DFT results

zinc blende AlAs (F-43m), oxygen in an interstitial position, neutral charge state by r²SCAN (remark: rough, as an atom is too loosely held to be harmonic) -> bond-stretching force constant k between O and its nearest Al neighbor 22.7 eV/Å², bond-stretching force constant k between O and its nearest As neighbor 22.9 eV/Å², k_stretch(O–As) for the 2nd closest As atom to O 1.6 eV/Å², k_stretch(O–Al) for the 2nd closest Al atom to O 0.2 eV/Å², O–Al stretching force constant for the 3rd nearest Al atom 0.3 eV/Å²